Compound & Space group & System & Theory & Remark & Result \\
\hline
Cu$_2$CrS$_4$ & - & neutral vacant copper site (VCu) in a sheet, 28-atom cell & N12-SX & doubtful & theoretical widest band gap in the vicinity of the Fermi level 0.672 eV; theoretical energy gap between occupied and unoccupied states 0.672 eV; net magnetic moment of the simulation cell (spin only) 1 μB \\
trigonal Hf$_2$NbC$_3$ & P$\bar{3}$m1, trigonal & - & DFT (PBEsol) & - & near-Fermi-level density of states (DOS, window half-width ≈ 0.4 eV) 0.253 states/eV per atom \\